HfO2 (Pca21), interstitial Co; r²SCAN with HSE06 band edges (remark: a lower state may be missing; less sure for a partly filled d or f shell; the host's gap may be too narrow); (3+/2+) charge transition level above the VBM 1.96 eV; (3+/2+) charge transition level below the CBM 4.12 eV; (2+/1+) charge transition level above the VBM 2.59 eV; (2+/1+) charge transition level below the CBM 3.49 eV; (1+/0) charge transition level above the VBM 4.00 eV; (1+/0) charge transition level below the CBM 2.09 eV
3C-SiC (F-43m), In on C's site; DD-RSH-CAM (remark: this method missed its lab check); (4+/3+) charge transition level above the VBM 0.32 eV; (4+/3+) charge transition level below the CBM 2.12 eV; (3+/2+) charge transition level above the VBM 0.64 eV; (3+/2+) charge transition level below the CBM 1.80 eV; (2+/1+) charge transition level above the VBM 1.36 eV; (2+/1+) charge transition level below the CBM 1.09 eV
β-Si3N4, Pt(Si), net spin moment: 1 μB for charge +1, 0 μB for charge 0; DD-r²SCAN; (1+/0) charge transition level above the VBM 1.34 eV; (1+/0) charge transition level below the CBM 5.61 eV
diamond cubic Si, (H(i) + Zn(Si)) complex, net spin moment: 1 μB for charge 0, 0 μB for charge -1; HSE06; (0/1-) charge transition level above the VBM 0.27 eV; (0/1-) charge transition level below the CBM 0.87 eV
2H-MoS2 (P63/mmc), Pb on Mo's site; HSE06 (remark: spin-orbit coupling matters here, and is left out); (0/1-) charge transition level above the VBM 0.38 eV; (0/1-) charge transition level below the CBM 1.07 eV; (1-/2-) charge transition level above the VBM 0.98 eV; (1-/2-) charge transition level below the CBM 0.47 eV